DFT results

[rev-vdW-DF2] Ga4N2PAs (Pmm2): optical reflectivity at a wavelength of 589 nm = 31.06 %, optical constant n at 589 nm = 2.996, imaginary refractive index (589 nm) = 1.190, optical constant n at 193 nm = 1.545, imaginary refractive index (193 nm) = 1.861
[r²SCAN+rVV10] WNi3 (P63/mmc): optical reflectivity at a wavelength of 589 nm = 64.64 %, optical constant n at 589 nm = 5.170, imaginary refractive index (589 nm) = 4.517, optical constant n at 193 nm = 1.117, imaginary refractive index (193 nm) = 2.265
[TASK] SrO (P63/mmc), (11-20) in-plane biaxial strain of +1%: optical reflectivity at a wavelength of 589 nm = 7.933 %, optical constant n at 589 nm = 1.784, imaginary refractive index (589 nm) = 0.000, optical constant n at 193 nm = 2.171, imaginary refractive index (193 nm) = 0.209 [experimental value: unstrained SrO (rock-salt, Fm-3m): refractive index 1.88 (at 535 nm)]
[LAK] Sr2Pt4Si3 (I-4m2) (remark: doubtful: the k-mesh, or the interpolation on it, may be too coarse): optical reflectivity at a wavelength of 589 nm = 47.54 %, optical constant n at 589 nm = 2.287, imaginary refractive index (589 nm) = 2.576
[PBEsol] AuZn5 (Cmmm): optical reflectivity at a wavelength of 589 nm = 85.05 %, optical constant n at 589 nm = 1.293, imaginary refractive index (589 nm) = 5.416, imaginary refractive index (193 nm) = 1.851
[r²SCAN+rVV10] N (P63/mmc): optical reflectivity at a wavelength of 589 nm = 2.474 %, optical constant n at 589 nm = 1.373, imaginary refractive index (589 nm) = 0.000, optical constant n at 193 nm = 1.492, imaginary refractive index (193 nm) = 0.000 [experimental value: N2 (solid): refractive index 1.22 (at 488 nm, 60 K)]
[SCAN] WMn2Ge (P4/mmm), (001) in-plane biaxial strain of +2.25%: optical reflectivity at a wavelength of 589 nm = 63.85 %, optical constant n at 589 nm = 4.730, imaginary refractive index (589 nm) = 4.417, optical constant n at 193 nm = 1.605, imaginary refractive index (193 nm) = 3.070
[TM] NbWAu8 (P4/m): optical reflectivity at a wavelength of 589 nm = 51.48 %, optical constant n at 589 nm = 3.705, imaginary refractive index (589 nm) = 2.900, optical constant n at 193 nm = 1.304, imaginary refractive index (193 nm) = 2.098
[optPBE-vdW] Zr2S3 (C2/m): optical reflectivity at a wavelength of 589 nm = 26.67 %, optical constant n at 589 nm = 1.776, imaginary refractive index (589 nm) = 1.408, optical constant n at 193 nm = 2.099, imaginary refractive index (193 nm) = 2.012
[TM] Hg3ZnS2Se2 (Cmm2): optical reflectivity at a wavelength of 589 nm = 31.37 %, optical constant n at 589 nm = 3.347, imaginary refractive index (589 nm) = 0.783, optical constant n at 193 nm = 2.201, imaginary refractive index (193 nm) = 1.488
[PBEsol] TiNbAl6 (Cmme), external pressure of 6 GPa: optical reflectivity at a wavelength of 589 nm = 51.02 %, optical constant n at 589 nm = 4.400, imaginary refractive index (589 nm) = 2.602, optical constant n at 193 nm = 1.135, imaginary refractive index (193 nm) = 3.248
[PBEsol] Hf2CN (C2/m), external pressure of 4.5 GPa (remark: doubtful: two programs disagree under PBEsol): optical reflectivity at a wavelength of 589 nm = 36.61 %, imaginary refractive index (589 nm) = 1.659, imaginary refractive index (193 nm) = 2.013
[PBEsol] In3Al2N3As2 (Cm): optical reflectivity at a wavelength of 589 nm = 30.25 %, optical constant n at 589 nm = 3.369, imaginary refractive index (589 nm) = 0.480, optical constant n at 193 nm = 1.807, imaginary refractive index (193 nm) = 2.120
[rev-vdW-DF2] Ta3SBr7 (Cm), +3% uniaxial strain along [010], other dimensions held: optical reflectivity at a wavelength of 589 nm = 24.31 %, optical constant n at 589 nm = 2.911, imaginary refractive index (589 nm) = 0.296, optical constant n at 193 nm = 2.497, imaginary refractive index (193 nm) = 1.718
[HSE06+BSE] cubic perovskite KNbO3, +0.5% [001] uniaxial strain: optical reflectivity at a wavelength of 589 nm = 20.48 %, optical constant n at 589 nm = 2.653 [experimental value: unstrained KNbO3 (Amm2): refractive index 2.3]
[PBEsol] Sc2MnAgC (P4/mmm): optical reflectivity at a wavelength of 589 nm = 38.48 %, optical constant n at 589 nm = 2.358, imaginary refractive index (589 nm) = 2.014, optical constant n at 193 nm = 1.475, imaginary refractive index (193 nm) = 1.881
[PBEsol] ordered Ba0.5Sr0.5Co2P4 (P4/mmm), (001) in-plane biaxial strain of +1%: optical reflectivity at a wavelength of 589 nm = 44.34 %, optical constant n at 589 nm = 3.020, imaginary refractive index (589 nm) = 2.354, optical constant n at 193 nm = 2.099, imaginary refractive index (193 nm) = 1.817
[PBEsol] CeNiPb (P63/mmc) (remark: doubtful: differences from other cells or methods may come from unequal k-meshes, smearings or other settings): optical reflectivity at a wavelength of 589 nm = 51.93 %, optical constant n at 589 nm = 3.144, imaginary refractive index (589 nm) = 2.998
[HSE06+BSE] cubic PbZrO3: optical reflectivity at a wavelength of 589 nm = 20.97 %, optical constant n at 589 nm = 2.689 [experimental value: PbZrO3 (Pbam): refractive index 2.18 (at 589 nm, middle principal value)]
[r²SCAN+D3(BJ)] PtNO2F6 (Cmmm), external pressure of 8 GPa: optical reflectivity at a wavelength of 589 nm = 14.44 %, optical constant n at 589 nm = 2.118, imaginary refractive index (589 nm) = 0.424, optical constant n at 193 nm = 2.217, imaginary refractive index (193 nm) = 0.783
[r2SCAN] Pd6Cu2B (Fm-3m), (001) in-plane biaxial strain of +1%: optical reflectivity at a wavelength of 589 nm = 62.11 %, optical constant n at 589 nm = 2.205, imaginary refractive index (589 nm) = 3.607, optical constant n at 193 nm = 1.450, imaginary refractive index (193 nm) = 1.473
[PBEsol] Hf4ZrRh (P4/mmm), +0.5% [001] uniaxial strain: optical reflectivity at a wavelength of 589 nm = 54.49 %, optical constant n at 589 nm = 3.235, imaginary refractive index (589 nm) = 3.240, optical constant n at 193 nm = 1.313, imaginary refractive index (193 nm) = 2.334
[r2SCAN] MgHfZrAg (P4mm): optical reflectivity at a wavelength of 589 nm = 61.23 %, optical constant n at 589 nm = 3.015, imaginary refractive index (589 nm) = 3.872, optical constant n at 193 nm = 1.417, imaginary refractive index (193 nm) = 1.812
[v2-sregTM] W5V3 (Cmmm): optical reflectivity at a wavelength of 589 nm = 58.42 %, optical constant n at 589 nm = 3.520, optical constant n at 193 nm = 0.977, imaginary refractive index (193 nm) = 3.163